Formula, Space group, Theory, Result
BiGeTe3, P-31m, HSE06, calculated lowest direct bandgap 0.76 eV; calculated band gap with SOC 0.08 eV
arsenic pentasulfide, Fdd2, HSE06, calculated lowest direct bandgap 3.10 eV
lead zinc oxide (Pb3Zn2O8), C2/m, HSE06, calculated lowest direct bandgap 1.45 eV
Zn2Li3SbO6, C2/m, HSE06, calculated lowest direct bandgap 4.78 eV; D_calc 5.31 g/cm³; E_compound − E_competing phases 22 meV atom⁻¹
Bi2LuO4Cl, P4/mmm, HSE06, calculated lowest direct bandgap 2.66 eV
magnesium zinc arsenide (Mg2ZnAs2), P3m1, HSE06, calculated lowest direct bandgap 1.32 eV; calculated band gap with SOC 1.02 eV; D_calc 4.35 g/cm³; E_compound − E_competing phases 7 meV atom⁻¹
alpha-quartz-type GaAsO4, P3121, HSE06, calculated lowest direct bandgap 5.45 eV
α-magnesium pyrovanadate, P2_1/c, r2SCAN+U, calculated lowest direct bandgap 3.59 eV